Calculated properties

r2SCAN+rVV10 predicts that PbSnCu8Pt6 in P-1 has a density of states within about 0.4 eV of the Fermi energy of 0.326 states/eV per atom.
GW (G0W0 from r2SCAN) predicts that SnGeSSe in Pm has a calculated band-gap energy of 0.7 eV.
PET-MAD-S 1.6 (machine-learned potential) gives InAlS3 in P63/mmc (+1% biaxial strain in the (10-10) plane) a volume per atom of 21 A^3/atom.
PET-OMat-S (machine-learned potential) predicts that InRh2Fe in P4/mmm (ordered P4/mmm structure with 67% unlike-atom pairs) has a relative energy vs. Fm-3m ordering of 34.33 meV atom⁻¹.